Q: What does r2SCAN+rVV10 give for wurtzite GaN with Mg on 4.17% of the cation sites and Zr on 4.17% of the cation sites (stress-free, one quasi-random Ga44Mg2Zr2N48 cell)?
A: The average Born effective charge of N perpendicular to the c axis is -2.66 e and the mean transverse (Born) effective charge Z*_T of N for displacement and polarization along c is -2.81 e.